Ba3BiN4 in Immm
functional: r2SCAN, from the Fermi surface
mean plasma energy ħω_p: 2.05 eV

Tc2MoC2 in P63/mmc, (10-13) surface
functional: DFT (r2SCAN)
surface energy σ: 3.4 J m-2

TaLi3Te4 in I-42m, temperature: 300, mass of: Li, mass: 63.5
functional: Boltzmann equation in r2SCAN, with Li's mass set to 63.5
coherence fraction κC/(κP + κC) at 300 K from r2SCAN BTE calculations with one element's mass modified: 10.61 %
four-phonon contribution to the total scattering rate of heat-carrying phonons at 300 K with one element's mass modified (BTE, r2SCAN): 34.2 %
κ-weighted median phonon MFP at 300 K with mass substitution on one element (Boltzmann transport, r2SCAN meta-GGA): 20.8 nm
κph,a (300 K, r2SCAN BTE, modified mass for one atomic species): 0.80 W m⁻¹ K⁻¹
r2SCAN lattice thermal conductivity κ_lat in the b direction at 300 K from the Boltzmann transport equation with one element's mass altered: 0.80 W m⁻¹ K⁻¹
lattice thermal conductivity along the c axis at 300 K (BTE, r2SCAN, one element's mass modified): 0.68 W m⁻¹ K⁻¹

reidite (ZrSiO4) in I41/a, (001) surface
functional: DFT (r2SCAN)
ionization potential (IP): 7.7 eV

TaMo3 in Immm, (112) surface
functional: DFT (r2SCAN)
vacuum work function: 4.6 eV

CdAs2Cl2 in R-3m
functional: rev-vdW-DF2
net magnetic moment μ: 0.0 μB per atom

MgTiB2O6 in R-3
functional: r2SCAN with the gap of HSE06, with independent particles
maximum principal long-wavelength index of refraction: 1.96
Wemple–DiDomenico oscillator energy: 8.7 eV

Cd3HgSb3As2P3 in P1
functional: strained cells' stresses (r2SCAN)
longitudinal modulus M passed to AMSET: 64 GPa